DFT results

At the PBEsol level, Cd at the In position (Cd(In)) (site 2 of 4) in In₄N₃P [P3m1] (1/16 substitution) (remark: doubtful) shows a substitution energy E_sub of 0.80 eV.

According to LDA, a film, in (100) orientation, of Au₂PdSn₆ (film thickness ~10 Å, plane indexed on the ordered lattice, Pb replacing the outermost Sn atoms) has an E_vac − E_F of 4.26 eV.

At the HSE03 level, the (110) surface of TiCu2Ga [Fm-3m] (6.3 Å film) (remark: doubtful: it includes the strain energy of another functional's geometry) shows a surface energy γ of 1.75 J m⁻².

According to r2SCAN, Ge2BiGaTe5 [R3m] has a N(E) within ~0.4 eV of E_F of 0.310 states/eV per atom.

According to r2SCAN, GaPt₃(101) [I4/mcm] (6.7 Å slab) (remark: doubtful: the cells may differ in a second way, such as a distortion that only some of them made, so their differences needn't come from the stated change) has an E_vac − E_F of 5.23 eV.

According to HSE06, the (001) surface of cotunnite-type MnF2 [Pnma] (10.3 Å film) (remark: not the ground state) has a maximum local spin moment of 4.424 Bohr magnetons.

At the PBEsol level, O at the Cl position (O(Cl)) (6-fold site) in ordered TlCl₀.₆Br₀.₄ [C2/m] (O doping level: 11.1%) (remark: doubtful) shows a total magnetic moment per cell of 0.500 Bohr magnetons and a maximum local spin moment of 0.215 Bohr magnetons.

At the PBEsol level, Cu₃Ge₂Sc₃Si(101̄0) [P6̄2m] (22.2 Å slab) shows a N(E) within ~0.2 eV of E_F of 0.272 states/eV per atom.

According to HSE06, Ta4RhCo [P4/mcc] (remark: doubtful: it includes the strain energy of another functional's geometry) has a heat of formation of -0.24 eV atom⁻¹.

When O2Te (amorphous) is measured, the optical gap is 3.79 eV (UV optical absorption). According to PBEsol+D3(BJ), γ-O₂Te [P2₁2₁2₁] has a calculated largest gap near E_F of 3.014 eV and a calculated gap between the highest occupied and lowest unoccupied levels of 3.014 eV.

At the PBEsol level, O at the F position (O(F)) in FLi [I4/mmm] (25% O doping, -1.6% biaxial strain in the (001) plane) shows a cell length a of 2.785 Å, a c-axis lattice parameter of 4.136 Å, a ⟨d_NN⟩ (dopant site, 6-fold coordination) of 2.020 Å and a change in average atomic volume of 2.143 %.

At the EAM (force field) level, AlCoNiTa(110) [F4̄3m] (8.3 Å slab) shows a surface energy γ of 1.62 J m⁻².

At the r2SCAN+D3(BJ)-ATM level, P substituting for S in a sheet of MoSSe (1 in 12) (remark: doubtful) shows a conduction band minimum below the vacuum level of 5.70 eV.

At the HSE12s level, neutral antisite Si on the Ge sublattice (Si(Ge)) in Ge₂Si₆TaTi₃ [C222] (calculated in a cell of 24 atoms) shows a N(E) within ~0.4 eV of E_F of 0.220 states/eV per atom.

According to PBEsol, CaMg₅Pt₆ [Cmmm] has an incompressibility of 125 GPa.

At the PET-OMat-S (machine-learned potential) level, Sc₆Se₅Zn [C2/m] shows a Hill shear modulus of 41.84 GPa, an isotropic Young's modulus in the Voigt–Reuss–Hill (VRH) scheme of 105.3 GPa, a Poisson's ratio ν_H in the Hill approximation of 0.258, a longitudinal wave speed c_L in a polycrystal of 5.125 km/s, a transverse sound velocity v_t of the polycrystalline aggregate of 2.926 km/s and a Debye temperature from elastic wave velocities of 352.7 K.